Computed values

formula; space group; system; functional; remark; result
Cd3Y; Cmcm; r2SCAN-relaxed structure, c < a < b; HSE06; -; "areal ballistic conductance for transport normal to the (001) plane 0.559 ×10¹⁵ S/m²; areal ballistic conductance for transport normal to the (100) plane 0.402 ×10¹⁵ S/m²; areal ballistic conductance for transport normal to the (010) plane 0.425 ×10¹⁵ S/m²; areal ballistic conductance for transport normal to the (110) plane 0.408 ×10¹⁵ S/m²; areal ballistic conductance for transport normal to the (101) plane 0.524 ×10¹⁵ S/m²; areal ballistic conductance for transport normal to the (011) plane 0.548 ×10¹⁵ S/m²"
Au5Sr; P6/mmm; -; HSE06; not checked against measurements; "areal ballistic conductance for transport normal to the (0001) plane 0.698 ×10¹⁵ S/m²; areal ballistic conductance for transport normal to the (10-10) plane 0.471 ×10¹⁵ S/m²; areal ballistic conductance for transport normal to the (11-20) plane 0.486 ×10¹⁵ S/m²; areal ballistic conductance for transport normal to the (10-11) plane 0.642 ×10¹⁵ S/m²; ⟨G/A⟩ in the ballistic limit, averaged over all plane normals 0.573 ×10¹⁵ S/m²"
LaAlGe; I41md; r2SCAN structure; PBEsol; -; "areal ballistic conductance for transport normal to the (001) plane 0.0655 ×10¹⁵ S/m²; areal ballistic conductance for transport normal to the (100) plane 0.0825 ×10¹⁵ S/m²; areal ballistic conductance for transport normal to the (110) plane 0.0854 ×10¹⁵ S/m²; areal ballistic conductance for transport normal to the (101) plane 0.0820 ×10¹⁵ S/m²; areal ballistic conductance for transport normal to the (111) plane 0.0853 ×10¹⁵ S/m²"
PdSn; Pnma; r²SCAN geometry, b < a < c setting; PBEsol; -; "areal ballistic conductance for transport normal to the (001) plane 0.371 ×10¹⁵ S/m²; areal ballistic conductance for transport normal to the (100) plane 0.446 ×10¹⁵ S/m²; areal ballistic conductance for transport normal to the (010) plane 0.455 ×10¹⁵ S/m²; areal ballistic conductance for transport normal to the (110) plane 0.475 ×10¹⁵ S/m²; areal ballistic conductance for transport normal to the (101) plane 0.451 ×10¹⁵ S/m²; areal ballistic conductance for transport normal to the (011) plane 0.444 ×10¹⁵ S/m²"
B3CoMo3; Cmcm; r2SCAN-optimized geometry with lattice parameters a < b < c; LAK; -; areal ballistic conductance for transport normal to the (111) plane 0.502 ×10¹⁵ S/m²
L12 Pd3Sn; Pm-3m; r2SCAN structure; PBEsol; -; "areal ballistic conductance for transport normal to the (001) plane 0.121 ×10¹⁵ S/m²; areal ballistic conductance for transport normal to the (110) plane 0.132 ×10¹⁵ S/m²; areal ballistic conductance for transport normal to the (111) plane 0.130 ×10¹⁵ S/m²"
α-Al; -; -; HSE06; not checked against measurements; "areal ballistic conductance for transport normal to the (001) plane 1.50 ×10¹⁵ S/m²; areal ballistic conductance for transport normal to the (110) plane 1.40 ×10¹⁵ S/m²; areal ballistic conductance for transport normal to the (111) plane 1.43 ×10¹⁵ S/m²; ⟨G/A⟩ in the ballistic limit, averaged over all plane normals 1.44 ×10¹⁵ S/m²"
GeNb3S6; P63/mcm; geometry optimized at the r²SCAN level; PBEsol; -; "areal ballistic conductance for transport normal to the (0001) plane 0.0715 ×10¹⁵ S/m²; areal ballistic conductance for transport normal to the (10-10) plane 0.269 ×10¹⁵ S/m²; areal ballistic conductance for transport normal to the (11-20) plane 0.269 ×10¹⁵ S/m²; areal ballistic conductance for transport normal to the (10-11) plane 0.254 ×10¹⁵ S/m²"
beta-HNiZr; Cmcm; r²SCAN meta-GGA geometry, axes labelled b, c, a from longest to shortest; LAK; -; areal ballistic conductance for transport normal to the (111) plane 0.835 ×10¹⁵ S/m²
AlCaPd; Pbcm; r2SCAN-relaxed structure, c < a < b; r²SCAN; -; "areal ballistic conductance for transport normal to the (001) plane 0.365 ×10¹⁵ S/m²; areal ballistic conductance for transport normal to the (100) plane 0.207 ×10¹⁵ S/m²; areal ballistic conductance for transport normal to the (010) plane 0.467 ×10¹⁵ S/m²; areal ballistic conductance for transport normal to the (110) plane 0.341 ×10¹⁵ S/m²; areal ballistic conductance for transport normal to the (101) plane 0.298 ×10¹⁵ S/m²; areal ballistic conductance for transport normal to the (011) plane 0.393 ×10¹⁵ S/m²"
BLuNi4; P6/mmm; geometry optimized at the r²SCAN level; r²SCAN + SOC; -; "areal ballistic conductance for transport normal to the (0001) plane 0.656 ×10¹⁵ S/m²; areal ballistic conductance for transport normal to the (10-10) plane 0.358 ×10¹⁵ S/m²; areal ballistic conductance for transport normal to the (11-20) plane 0.361 ×10¹⁵ S/m²; areal ballistic conductance for transport normal to the (10-11) plane 0.503 ×10¹⁵ S/m²"
CaZn2; Imma; r2SCAN-optimized geometry with lattice parameters a < b < c; HSE06; -; areal ballistic conductance for transport normal to the (111) plane 0.515 ×10¹⁵ S/m²